Computed values

With RPBE on rescaled PBEsol geometries, we obtain for a free-standing 0.43 nm diameter [10-10] nanowire of Co (P63/mmc) (6 atoms per repeat) (remark: a lower magnetic state may have been missed) a maximum magnetic moment per atomic site of 2.00 μ_B, an algebraically smallest magnetic moment on any atom (largest moment defined as positive) of 1.84 μ_B and a signed sum of atomic magnetic moments in the 6-atom cell of 11.68 μ_B.